First-principles data

Calculations on the band of the bend of OH bonded to Si (mixed with the Si-O stretch of OH bonded to Si; motion of the slab's own bonds; the higher in wavenumber of 2 such; one mode per cell) at the reacting site before the step O-MoOCl3* + H2O → O-MoOCl2(OH)* + HCl (earlier: MoOCl4 binds at O-H and loses Cl as HCl) on α-cristobalite SiO2(101) with 4.9 single silanols per nm² (1.6 nm² cell) with DFT-PBEsol (remark: such values missed their lab check in r2SCAN+rVV10) yield a harmonic frequency of 942 cm-1.